DFT results

Crystal & Space group & Method & Rigidity modulus [GPa] & Young's modulus [GPa] \\
\hline
trigonal Sr$_{5}$Ta$_{4}$O$_{15}$ & No. 164 & r2SCAN+rVV10 & 68 & 177 \\
orthorhombic MgAlSi & No. 62 & PBEsol & 33 & 85 \\
monoclinic PtCr$_{2}$O$_{8}$ & No. 12 & r2SCAN+rVV10 & 25 & 61 \\
ScRhZn & Cmcm & r2SCAN & 46 & 122 \\